Computed values

formula & space group & case & method & remark & result \\
\hline
Cs3AuGe4 & Pmmn & biaxially strained by +2.4% in the (001) plane & PBEsol & doubtful & hole mass (harmonic mean over directions) 0.342 m_e \\
W2V2STe7 & P3m1 & biaxially strained by +1% in the (0001) plane & r2SCAN+rVV10 & - & volume 25.2 Å³/atom \\